Simulation summary

compound & space group & functional & remark & total magnetic moment per atom [μB/atom] \\
\hline
SrAlSiN$_3$ & Cc, No. 9 & r²SCAN & - & 0.00 \\
HfTaNb$_2$P$_3$S & P3m1, No. 156 & r²SCAN & - & 0.00 \\
CaSc$_6$Bi$_3$ & P4mm, No. 99 & r²SCAN & - & 0.21 \\
LaRuSiO & P4/nmm, No. 129 & GGA-PBEsol & - & 0.00 \\
ScTi$_3$V$_4$W$_4$B$_8$C$_4$ & Pmm2, No. 25 & r²SCAN & - & 0.00 \\
Mg$_2$NiO$_4$ & P4$_1$22, No. 91 & r²SCAN & - & 0.00 \\
YB$_3$ & Pmc2$_1$, No. 26 & r²SCAN & - & 0.00 \\
Ti6Sn2N & I4/mmm & r²SCAN & the magnetic order is undecided & 0.00 \\
V$_3$CoB$_4$ & Pmm2, No. 25 & r²SCAN & - & 0.00 \\
CaTa$_4$N$_3$ & R-3m, No. 166 & r²SCAN & - & 0.00 \\
CoNi$_3$Si$_8$ & P4/mmm, No. 123 & r²SCAN & - & 0.00 \\
Sc$_3$P & Cmcm, No. 63 & r²SCAN & - & 0.00 \\
Lu2Mo4Ga3C3 & Cmcm & r²SCAN & - & 0.00 \\
Hf3B4C & R-3m & r2SCAN+rVV10 & - & 0.00 \\
HfTa4N3 & R-3m & r²SCAN & - & 0.00 \\
Sc$_6$Hf$_2$N & Fm-3m, No. 225 & GGA-PBEsol & - & 0.00 \\
Tl$_5$Cd$_8$Te$_5$F$_{11}$ & P-4m2, No. 115 & r2SCAN+rVV10 & - & 0.00 \\
YRe4P2 & P42/mnm & r²SCAN & - & 0.00 \\
Ta2V3Ge & P63/mmc & r²SCAN & - & 0.00 \\
Mg$_4$Zn$_4$TeS$_7$ & P-4m2, No. 115 & r²SCAN & - & 0.00 \\
W6RuC7 & P-6m2 & r²SCAN & - & 0.00 \\
BiMgCdInO$_6$ & R3, No. 146 & r²SCAN & - & 0.00 \\
CdTh6Te5 & P4/mmm & r2SCAN+rVV10 & - & 0.00 \\
Hf$_2$PtBe$_3$ & P6$_3$/mmc, No. 194 & GGA-PBEsol & - & 0.00 \\
Ta$_3$NiB$_5$ & P-62c, No. 190 & r²SCAN & - & 0.00 \\
La$_2$H$_4$Br & R-3m, No. 166 & r2SCAN+rVV10 & - & 0.00 \\
Mn$_2$Fe$_3$Ge & P6$_3$/mmc, No. 194 & r²SCAN & the magnetic order is undecided & 2.40 \\
Mn7C3 & Pnma & r²SCAN & - & 0.00 \\
TiWC$_2$ & P4/mmm, No. 123 & GGA-PBEsol & - & 0.00 \\
Nb$_6$SnC$_2$P$_3$ & P-6m2, No. 187 & r²SCAN & - & 0.00 \\
ScZrTiOs$_3$ & P6$_3$mc, No. 186 & r²SCAN & - & 0.00 \\
WO$_3$ & Pnma, No. 62 & r²SCAN & - & 0.00 \\